DFT results

Calculations on an O atom (bonded to 1 In, 1 Ga and 2 Zn; 3.51 Å from the defect) at interstitial H (charge -1; as a hydroxyl; nearest metals Zn at 2.4 Å, Zn at 2.4 Å, Zn at 2.5 Å, Zn at 2.5 Å and Ga at 2.6 Å) in low-density amorphous structure of InGaZnO₄ at 4.75 grams per cubic centimetre with HSE06 on r²SCAN geometries (remark: such values missed their lab check; a learned potential made the glass; it may ionize in a larger cell; metals trap two of the electrons, and in HSE06 such forms are almost never as stable as charge +1; the sign means little, as η is near 1) yield a C_Q (e²qQ/h) of ¹⁷O of 3.45 MHz.